Calculated properties

We ran N12 on orthorhombic Pb3SiGe4 (space group #38) and found that its E_form is 0.36 eV atom⁻¹.
When GdSnC (space group P4/nmm) (on the lattice of GdSnO) is calculated with r2SCAN (remark: doubtful), the electron spin polarization in an energy window around EF is 11.85 %.
When tetragonal PdIrNb6 (space group #139) is calculated with rVV10, the D(E) averaged from about 0.2 eV below to about 0.2 eV above EF is 1.085 states/eV per atom.
We ran PBEsol on tetragonal Al3SrSi (space group #107) and found that its volume is 20.8 Å3/atom.
When NbAgGa2 (space group P4/mmm) is calculated with vdW-DF3-opt1, the D(E) averaged from about 0.2 eV below to about 0.2 eV above EF is 0.302 states/eV per atom.
When TiCo2In (space group Fm-3m) is calculated with PBEsol+SOC, the D(E) averaged from about 0.2 eV below to about 0.2 eV above EF is 0.468 states/eV per atom, the largest atomic spin magnetic moment is 0.652 μB and the maximum on-site orbital magnetic moment (absolute value) is 0.024 μB.
When tetragonal LiFe5 (space group #123) is calculated with r2SCAN, the D(E) averaged from about 0.2 eV below to about 0.2 eV above EF is 0.586 states/eV per atom, the electron spin polarization in an energy window around EF is -53.87 % and the largest atomic spin magnetic moment is 2.922 μB.
We ran GFN1-xTB (tight binding) on Al4P2AsSb (space group I-4) and found that its Hill shear modulus is 31.46 GPa, its Hill Young's modulus EH is 82.27 GPa, its stiffness matrix element C11 is 97.88 GPa, its stiffness matrix element C12 is 57.14 GPa, its stiffness matrix element C13 is 58.46 GPa and its stiffness matrix element C33 is 96.90 GPa.